{"formula": "ZnZrSn5O13", "sg": "C2/m", "xc": "r2SCAN for the defects, against the other code's G0W0 band edges", "p-type pinning level above the G0W0 valence band edge [eV]": 2.08, "n-type pinning energy below the G0W0 conduction band minimum [eV]": -0.98}
{"formula": "Sc3InO6", "sg": "Ia-3", "xc": "r2SCAN for the defects, against the other code's G0W0 band edges", "p-type pinning level above the G0W0 valence band edge [eV]": 1.23, "n-type pinning energy below the G0W0 conduction band minimum [eV]": 0.29}
{"formula": "Ga14O20S", "sg": "P-1", "xc": "r2SCAN for the defects, against the other code's G0W0 band edges", "p-type pinning level above the G0W0 valence band edge [eV]": 1.95, "n-type pinning energy below the G0W0 conduction band minimum [eV]": -0.49}
{"formula": "anatase-type zirconium(IV) oxide", "sg": "I4_1/amd", "xc": "r2SCAN for the defects, against the other code's G0W0 band edges", "p-type pinning level above the G0W0 valence band edge [eV]": 1.77, "n-type pinning energy below the G0W0 conduction band minimum [eV]": -0.46}
{"formula": "BaZrO3 (barium zirconium oxide)", "sg": "I4/mcm", "xc": "r2SCAN for the defects, against the other code's G0W0 band edges", "p-type pinning level above the G0W0 valence band edge [eV]": 1.22, "n-type pinning energy below the G0W0 conduction band minimum [eV]": -0.50}
{"formula": "TeO3", "sg": "R-3c", "xc": "r2SCAN for the defects, against the other code's G0W0 band edges", "p-type pinning level above the G0W0 valence band edge [eV]": 1.33, "n-type pinning energy below the G0W0 conduction band minimum [eV]": -1.92}
{"formula": "Ba2TiO4 (dibarium titanate)", "sg": "Fmm2", "xc": "r2SCAN for the defects, against the other code's G0W0 band edges", "p-type pinning level above the G0W0 valence band edge [eV]": 1.11, "n-type pinning energy below the G0W0 conduction band minimum [eV]": -0.89}
{"formula": "Mg4ZnO5", "sg": "C2/m", "xc": "r2SCAN for the defects, against the other code's G0W0 band edges", "p-type pinning level above the G0W0 valence band edge [eV]": 1.21, "n-type pinning energy below the G0W0 conduction band minimum [eV]": 1.68}
{"formula": "tetragonal strontium titanium trioxide", "xc": "r2SCAN for the defects, against the other code's G0W0 band edges", "p-type pinning level above the G0W0 valence band edge [eV]": 1.21, "n-type pinning energy below the G0W0 conduction band minimum [eV]": -1.10}
{"formula": "As2O5 (arsenic anhydride)", "sg": "C2/c", "xc": "r2SCAN for the defects, against the other code's G0W0 band edges", "p-type pinning level above the G0W0 valence band edge [eV]": 2.14, "n-type pinning energy below the G0W0 conduction band minimum [eV]": -0.52}
{"formula": "chalcopyrite-type zinc germanium diphosphide", "xc": "r2SCAN for the defects, against the other code's G0W0 band edges", "p-type pinning level above the G0W0 valence band edge [eV]": 0.16, "n-type pinning energy below the G0W0 conduction band minimum [eV]": 0.02}
{"formula": "GeSi2O6", "sg": "P42/mnm", "xc": "r2SCAN+rVV10 for the defects, against the other code's G0W0 band edges", "p-type pinning level above the G0W0 valence band edge [eV]": 0.89, "n-type pinning energy below the G0W0 conduction band minimum [eV]": 1.67}
{"formula": "Pr2MgPdO6", "sg": "P2_1/c", "xc": "r2SCAN for the defects, against the other code's G0W0 band edges", "p-type pinning level above the G0W0 valence band edge [eV]": 0.90, "n-type pinning energy below the G0W0 conduction band minimum [eV]": 1.29}
{"formula": "BaSrO2", "sg": "P4/mmm", "xc": "r2SCAN for the defects, against the other code's G0W0 band edges", "p-type pinning level above the G0W0 valence band edge [eV]": 0.62, "n-type pinning energy below the G0W0 conduction band minimum [eV]": 0.40}
{"formula": "Y2In4O9", "sg": "P6_3cm", "xc": "r2SCAN for the defects, against the other code's G0W0 band edges", "p-type pinning level above the G0W0 valence band edge [eV]": 1.57, "n-type pinning energy below the G0W0 conduction band minimum [eV]": -1.33}
{"formula": "K2NiF4-type distrontium titanate", "xc": "r2SCAN for the defects, against the other code's G0W0 band edges", "p-type pinning level above the G0W0 valence band edge [eV]": 1.15, "n-type pinning energy below the G0W0 conduction band minimum [eV]": -1.22}
{"formula": "B8 baria", "xc": "r2SCAN+rVV10 for the defects, against the other code's G0W0 band edges", "p-type pinning level above the G0W0 valence band edge [eV]": 0.30, "n-type pinning energy below the G0W0 conduction band minimum [eV]": -0.52}
{"formula": "BaLu2Te4", "sg": "Pnma", "xc": "r2SCAN for the defects, against the other code's G0W0 band edges", "p-type pinning level above the G0W0 valence band edge [eV]": -0.02, "n-type pinning energy below the G0W0 conduction band minimum [eV]": -0.96}
{"formula": "Sc2Si2O7 (scandium pyrosilicate)", "sg": "P4_12_12", "xc": "r2SCAN for the defects, against the other code's G0W0 band edges", "p-type pinning level above the G0W0 valence band edge [eV]": 2.61}
{"formula": "wurtzite beryllium selenide", "sg": "P6_3mc", "xc": "r2SCAN for the defects, against the other code's G0W0 band edges", "p-type pinning level above the G0W0 valence band edge [eV]": -0.13, "n-type pinning energy below the G0W0 conduction band minimum [eV]": 1.11}